Computed values

- LiZn2Ge in Fm-3m: r2SCAN meta-GGA volume 15 Å³ per atom
- CdSe2 in Pnnm: r²SCAN+rVV10 elastic shear modulus 17 GPa, elastic modulus (E) 47 GPa
- BiVO4 in Pnc2: r2SCAN meta-GGA formation enthalpy -2.0 eV atom⁻¹
- GeSbTe₃ in R3̄, rhombohedral, temperature: 600, bands: hse06, carriers: holes, doping: 19: strained cells' stresses (r²SCAN+rVV10) longitudinal (P-wave) modulus fed into AMSET 45 GPa
- CaInB₃O₇ in Cmm2, orthorhombic: r2SCAN meta-GGA theoretical density 4.60 g cm⁻³, crystal binding energy relative to isolated atoms 6.20 eV atom⁻¹
- Rh2O3 in Pbcn: Boltzmann equation in the hybrid HSE06 κ_C/(κ_P + κ_C) at 300 K (phonon BTE, HSE06) 0.51 %, anisotropy factor κ_lat(max)/κ_lat(min) at T = 300 K from the BTE with the HSE06 hybrid functional 1.25, κ_L along the lowest-κ direction at 300 K (HSE06, BTE) 47.17 W/m·K, mode-averaged relative phonon linewidth ⟨Γ/ω⟩ (HSE06 + BTE, 300 K) 0.38 %, κ_l,avg (HSE06, T = 300 K) 54.7 W/m·K
- Ni3Te4 in R-3m: r²SCAN+rVV10 elastic shear modulus 22 GPa, elastic modulus (E) 59 GPa
- WBO₃ in R3̄c, rhombohedral, temperature: 300, grain: 20: Boltzmann equation in the hybrid HSE06 mode-averaged relative phonon linewidth ⟨Γ/ω⟩ (HSE06 + BTE, 300 K) 0.70 %, κ_C/(κ_P + κ_C) at 300 K (phonon BTE, HSE06) 1.00 %